With RPBE//r²SCAN+rVV10, we obtain for the etch step (*Ge)(*GeH)2GeH + CF2(g) → (*Ge)(*GeH)GeH-CF2-*GeH (CF2 inserting into the Ge-Ge chain bond) on H/Ge(110) at a coverage of one H on every top-layer Ge atom (1.36 nm² cell) (remark: not checked against measurements) a binding energy of the reactant to the surface (negative if bound) of 0.07 eV and an energy change on forming the product from the separated reactants of -0.50 eV.